DFT results

PBE+D3(BJ) predicts that Al2SeS (space group P-6m2) (+3% biaxial strain in the (0001) plane) has a calculated band gap of 1.10 eV. PET-OMat-S (machine-learned potential) predicts that Hf₂SrSnO₆ (space group P4/mmm) (pressure: 3 GPa) has a bulk modulus of 177 GPa.